Q: What does r2SCAN+rVV10 give for Re_Bi in BiSbTe₃ [P2/m, #10] (atomically ordered alloy)?
A: The Bader charge of the Re atom in charge state +1 is 0.55 e, the Bader charge of the Re atom in charge state 0 is 0.44 e and the Bader charge of the Re atom in charge state -1 is 0.34 e.